Simulation summary

aqueous conversion of [MoO2(C3H4O3)(OH)(H2O)]⁻ (distorted octahedral, singlet, ligand bound by 1 alcohol O and 1 carboxyl O) to [MoO2(C3H5O3)(OH)2]⁻ (octahedral, singlet, ligand bound by 1 alcohol OH and 1 carboxyl O, protonated at coordinated alcohol O), balanced by liquid water; ligand, in any protonation state: L-lactate
functional: r²SCAN-D4/SMD//B3LYP-D4 with no outer waters
remark: not checked against measurements
standard Gibbs energy change (ΔG°, 25 °C): 32.1 kJ/mol